Calculated properties

Calculations on a freestanding (111)-oriented Hf0.5Zr0.5O2 thin film 6 cation layers thick, cut from the ferroelectric orthorhombic Pca2_1 phase (polar axis c, Hf and Zr in alternate planes, with 1 × (OH⁻ added on the positive face and H⁺ added on the negative face), doped with 2 Y for Hf and 1 O vacancy per 45 Å² cell, dopants in the outermost cation layer at the polarization's positive face) with one-shot HSE06 on r²SCAN+rVV10 orbitals and geometries (remark: the same calculation in r2SCAN+rVV10 missed its lab check; includes a lasting rearrangement of the host; the doped film is only metastable with the dopants in the middle) yield an energy of segregation from the film centre (negative if exothermic) of -1.193 eV per Y.

With PBEsol on r²SCAN+rVV10 geometries, we obtain for a freestanding anatase (I41/amd) TiO2 (101) slab with 6 cation layers (2×1 cell, bare, 1 Y_Ti + 1 H_i per 39 Å² cell, dopants in the second cation layer) (remark: the same calculation in r2SCAN+rVV10 missed its lab check) an energy of segregation from the film centre (negative if exothermic) of -0.080 eV per Y.

Calculations on a free-standing (0001) film of 7 cation layers cut from wurtzite (P63mc) GaN (2×2 cell, with 3 × (OH⁻ added on the positive face and H⁺ added on the negative face), doped with 1 Y for Ga per 35 Å² cell, dopants in the outermost cation layer at the polarization's negative face) with PBEsol on r²SCAN+rVV10 geometries (remark: the same calculation in r2SCAN+rVV10 missed its lab check) yield an energy of segregation from the film centre (negative if exothermic) of -0.037 eV per Y.